Computed values

| Formula | Space group | System | Functional | me* [mₑ] |
|---|---|---|---|---|
| SnSiO4 | P-6m2 | on the lattice of GeSiO4 | LAK | 0.63 |